Relaxed structures from a DFT study of the aqueous oxidation of the Si-Si bond of SiF3-Si(SiH3)(GeH3)2 (a cluster model of SiGe) by HO2⁻; 3 further explicit waters, multistep oxidation

They can include metastable forms and fragments. Learned potentials proposed many of the starting structures.

The reactants' complex (3 F, 2 Ge, 16 H, 5 O and 3 Si atoms, charge -1, singlet), relaxed in B3LYP-D4 in a continuum of water:
29
pbc="F F F"
F 0.199 -0.57 2.671
Si 0.419 0.724 1.735
F 1.244 1.674 2.768
F -0.975 1.52 1.664
Si 1.739 0.514 -0.163
Si 0.454 0.936 -2.077
Ge 3.547 2.067 0.068
Ge 2.564 -1.734 -0.147
O -0.979 -0.775 0.148
O -2.425 -0.893 0.299
O -2.739 -1.489 2.854
O -3.495 1.382 -0.557
O -3.111 -2.114 -1.943
H -0.019 -0.323 -2.701
H 1.298 1.657 -3.069
H -0.709 1.8 -1.754
H 4.365 1.757 1.337
H 4.474 1.963 -1.159
H 3.013 3.51 0.162
H 3.451 -1.967 -1.385
H 3.398 -1.989 1.124
H 1.385 -2.727 -0.179
H -0.679 -1.7 0.153
H -1.865 -1.319 3.234
H -2.629 -1.26 1.88
H -3.047 0.543 -0.235
H -2.805 1.856 -1.042
H -2.861 -1.64 -1.091
H -3.213 -1.407 -2.596

The products' complex (3 F, 2 Ge, 16 H, 5 O and 3 Si atoms, charge -1, singlet), relaxed in B3LYP-D4 in a continuum of water:
29
pbc="F F F"
F 1.203 -1.827 1.948
Si 1.922 -0.992 0.642
F 3.266 -0.79 1.562
F 2.734 -0.206 -0.65
Si 0.202 1.407 -0.249
Si -1.512 2.487 0.935
Ge 1.95 2.976 -0.734
Ge -0.654 0.534 -2.312
O 0.75 0.172 0.712
O -1.301 -1.057 2.936
O 1.72 -2.368 -0.295
O -0.855 -3.285 -0.624
O -2.63 -1.542 0.532
H -1.978 3.665 0.153
H -1.03 2.967 2.259
H -2.677 1.591 1.161
H 2.713 2.625 -2.03
H 2.973 3.017 0.424
H 1.379 4.403 -0.907
H -2.006 -0.192 -2.131
H -0.874 1.679 -3.326
H 0.339 -0.47 -2.937
H -0.389 -1.262 2.654
H 0.077 -2.994 -0.476
H 2.075 -2.277 -1.192
H -1.994 -2.161 0.094
H -0.915 -4.155 -0.201
H -2.667 -0.773 -0.058
H -1.822 -1.174 2.108

An intermediate (3 F, 2 Ge, 16 H, 5 O and 3 Si atoms, charge -1, singlet), relaxed in B3LYP-D4 in a continuum of water:
29
pbc="F F F"
F -1.855 -2.806 0.411
Si -1.123 -1.555 1.188
F -2.471 -1.373 2.222
F -0.235 -2.148 2.444
Si -1.353 0.708 0.543
Si -3.636 1.223 0.463
Ge -0.391 2.123 2.216
Ge -0.364 1.251 -1.565
O 0.273 -1.555 0.106
O 0.966 -2.841 -0.053
O 3.607 -0.331 -1.713
O 2.557 -0.23 0.81
O 1.843 -2.256 -2.548
H -3.862 2.552 -0.171
H -4.389 0.214 -0.332
H -4.232 1.267 1.826
H -0.805 3.598 2.01
H -0.845 1.7 3.63
H 1.153 2.071 2.183
H -0.643 0.152 -2.615
H -0.932 2.578 -2.123
H 1.166 1.417 -1.455
H 1.292 -2.726 -0.987
H 1.101 -1.797 -2.971
H 3.413 0.51 -2.155
H 1.687 -0.654 0.61
H 3.266 -0.213 -0.789
H 2.329 0.656 1.132
H 2.484 -1.536 -2.315

An intermediate (3 F, 2 Ge, 16 H, 5 O and 3 Si atoms, charge -1, singlet), relaxed in B3LYP-D4 in a continuum of water:
29
pbc="F F F"
F -0.612 -2.632 1.416
Si -1.211 -1.125 1.218
F -2.78 -1.696 1.014
F -1.614 -0.391 2.628
Si -1.073 -0.084 -0.877
Si 0.583 -1.049 -2.209
Ge -0.682 2.269 -0.678
Ge -3.19 -0.327 -1.968
O 0.559 -0.51 1.695
O 1.473 -0.569 0.562
O 3.048 1.531 0.858
O 0.996 1.874 2.622
O 2.511 -2.971 0.932
H 0.141 -1.086 -3.636
H 1.855 -0.285 -2.176
H 0.843 -2.457 -1.815
H 0.819 2.619 -0.714
H -1.365 3.008 -1.852
H -1.276 2.834 0.631
H -4.344 0.294 -1.149
H -3.179 0.373 -3.348
H -3.544 -1.812 -2.213
H 0.634 0.436 2.068
H 2.484 0.713 0.684
H 2.926 2.087 0.074
H 1.788 1.996 2.039
H 0.347 2.526 2.315
H 2.134 -2.051 0.78
H 1.727 -3.514 1.099

An intermediate (3 F, 2 Ge, 16 H, 5 O and 3 Si atoms, charge -1, singlet), relaxed in B3LYP-D4 in a continuum of water:
29
pbc="F F F"
F -0.715 1.109 1.776
Si -0.76 -0.457 1.257
F -2.231 -1.142 1.465
F -0.249 -0.992 2.778
Si 1.068 -1.454 0.183
Si 0.667 -1.938 -2.071
Ge 2.896 0.084 0.362
Ge 1.683 -3.458 1.333
O -1.832 3.636 -0.476
O -1.351 3.788 0.901
O -1.432 0.169 -0.379
O -3.489 1.701 -0.218
O -0.134 2.047 -1.543
H 0.505 -0.702 -2.88
H 1.807 -2.712 -2.634
H -0.564 -2.761 -2.223
H 4.189 -0.536 -0.209
H 3.146 0.446 1.841
H 2.615 1.392 -0.41
H 2.248 -3.142 2.734
H 0.467 -4.393 1.505
H 2.765 -4.225 0.541
H -1.138 2.873 1.169
H -2.327 0.669 -0.32
H -4.086 1.67 -0.98
H -2.896 2.538 -0.352
H -0.759 2.764 -1.136
H -0.83 0.843 -0.871
H 0.738 2.182 -1.142

An intermediate (3 F, 2 Ge, 16 H, 5 O and 3 Si atoms, charge -1, singlet), relaxed in B3LYP-D4 in a continuum of water:
29
pbc="F F F"
F 1.451 -1.146 -1.363
Si 0.104 -0.594 -0.469
F -1.329 -0.077 0.449
F -0.797 -1.853 -1.041
Si 1.225 -0.771 1.585
Si 0.173 -2.378 2.922
Ge 3.524 -1.377 1.353
Ge 1.094 1.318 2.742
O -3.154 1.713 -0.298
O -2.236 2.442 -1.142
O -0.428 0.552 -4.09
O 0.048 0.796 -1.398
O -2.863 1.713 -3.629
H 0.186 -3.713 2.262
H 0.856 -2.522 4.237
H -1.247 -2.015 3.184
H 4.239 -1.446 2.723
H 4.289 -0.353 0.484
H 3.676 -2.761 0.683
H -0.369 1.683 3.078
H 1.886 1.282 4.068
H 1.677 2.463 1.884
H -2.532 2.181 -2.065
H -0.455 -0.39 -4.317
H -0.156 0.579 -3.14
H -0.686 1.418 -1.202
H -2.578 0.982 0.033
H -3.564 1.044 -3.655
H -2.033 1.231 -3.878

An intermediate (3 F, 2 Ge, 16 H, 5 O and 3 Si atoms, charge -1, singlet), relaxed in B3LYP-D4 in a continuum of water:
29
pbc="F F F"
F 1.02 -2.005 2.532
Si 0.729 -0.654 1.531
F 0.922 0.388 2.864
F 2.37 -0.53 1.125
Si 0.028 1.153 0.088
Si -1.191 2.81 1.207
Ge 1.875 2.348 -0.859
Ge -1.374 0.54 -1.755
O -1.033 -0.854 1.726
O -1.548 -2.094 2.352
O 0.678 -1.959 0.068
O -1.774 -3.021 -0.251
O 2.048 -1.376 -2.15
H -1.608 3.925 0.307
H -0.4 3.425 2.31
H -2.437 2.265 1.817
H 2.774 1.452 -1.751
H 2.802 2.925 0.239
H 1.447 3.542 -1.749
H -0.689 -0.425 -2.752
H -2.663 -0.174 -1.276
H -1.836 1.764 -2.585
H -0.734 -2.476 2.742
H -0.218 -2.314 -0.183
H 1.183 -1.734 -0.763
H -1.903 -2.834 0.706
H -2.349 -2.385 -0.706
H 2.501 -0.528 -2.01
H 1.378 -1.176 -2.824
